Compound  Case  Theory  Remark  Result
In-Zn-O in the amorphous phase (In:Zn at. ratio 1:5)  Zn atom (neighbours O at 1.84, 1.86 and 1.93 Å; nearest metal Zn at 2.73 Å; 2.46 Å from the defect) at an O vacancy (charge +2; the missing O was bonded to 1 In and 3 Zn; nearest metals Zn at 2.0 Å, Zn at 2.2 Å, Zn at 2.5 Å, In at 2.6 Å and In at 3.3 Å)  r²SCAN ΔSCF  not checked against measurements; a learned potential made the glass; without the cell's charged background, about 0.2 eV higher per unit of positive charge  Zn 2p BE shift vs. mean Zn BE of the defect-free film 0.94 eV
clean InAs(110) surface  reaction SiH4(g) → SiH3* + H* (dissociative adsorption; SiH3 goes to the As atom and H to the In atom) at two bonded surface atoms (bare In and bare As), A = 1.57 nm² per surface cell  transition-state theory on rev-vdW-DF2//r²SCAN+rVV10  r2SCAN+rVV10 missed its lab check on barriers  log rate (base 10, s⁻¹ per free site) with the gas at 1 Torr as the initial state, at 400 °C -5.3; log rate (base 10, s⁻¹ per free site) with the gas at 1 Torr as the initial state, at 550 °C -3.8; log rate (base 10, s⁻¹ per free site) with the gas at 1 Torr as the initial state, at 700 °C -2.7; log10 of the surface reaction rate constant in s⁻¹, starting from the adsorbed state, at 400 °C 2.3; log10 of the surface reaction rate constant in s⁻¹, starting from the adsorbed state, at 550 °C 4.0